Calculated properties

| compound | system | method | remark | position of the 5th of 5 absorption peaks at the O K edge [eV] |
|---|---|---|---|---|
| a-InGaZnO$_{4}$ at a low density of 4.75 g/cm³ | O atom (neighbours Ga at 1.84 Å (which has 4 O), Zn at 1.94 Å (4 O), In at 2.14 Å (5 O)), pristine, quenched model 1, 1 eV broadening, energies calibrated against the measured ZnO peak | r²SCAN with a full core hole | such values missed their lab check; a learned potential made the glass | 546.2 |